r²SCAN gives CdMg2Te4Zn (No. 25) a ΔH_f of -0.80 eV per atom.
GGA-PBEsol gives Ca2Te3Zn (No. 164) a C13 of 31.63 GPa, a C33 of 79.35 GPa, a C44 of 17.58 GPa, a Poisson's ratio (Voigt–Reuss–Hill average) of 0.387, a longitudinal wave velocity of the polycrystalline aggregate of 3.441 km/s and an isotropic aggregate V_S of 1.477 km/s.
LDA gives S2Se2SnV (No. 164) (in the NbSnS2Se2 lattice) a net magnetization of 0.15 μB/atom.
MS-B86bl predicts that CoO2SSi (No. 26) (under an applied pressure of 4 GPa) has a net magnetization of 0.20 μB/atom.
LDA gives AsCO3 (No. 166) a ΔH_f of -1.20 eV per atom.
rev-vdW-DF2 predicts that NaCd2GaSe4 (I-42m) has a volume per atom of 28.6 Å³ per atom.
SevenNet-0 (machine-learned potential) gives Co2NiRu5 (I4/mmm) a volume per atom of 12.7 Å³ per atom.
PET-OMat-S (machine-learned potential) gives Cd3Se4Zn (No. 156) a volume per atom of 28.3 Å³ per atom.